Computed values

Within r2SCAN, an O atom (bonded to 1 Ga and 2 Zn; 2.83 Å from the defect) at interstitial H (charge -1; as a hydroxyl; nearest metals Zn at 2.5 Å, Zn at 2.5 Å, Zn at 3.2 Å, Ga at 3.6 Å and In at 3.6 Å) in amorphous InGaZnO4 of low density (4.75 g/cm³) (remark: such values missed their lab check; a learned potential made the glass; metals trap two of the electrons, and in HSE06 such forms are almost never as stable as charge +1) is found to have a C_Q (e²qQ/h) of ¹⁷O of -4.55 MHz and an EFG tensor asymmetry of 0.69.
Within HSE06 on r²SCAN geometries, an O atom (bonded to 2 In and 1 Zn at 2.06 to 2.09 Å) in non-crystalline In–Ga–Zn oxide with [In]:[Ga]:[Zn] = 3:2:1 (defect-free, quenched sample 1) (remark: such values missed their lab check; a learned potential made the glass) is found to have a C_Q (e²qQ/h) of ¹⁷O of 3.40 MHz.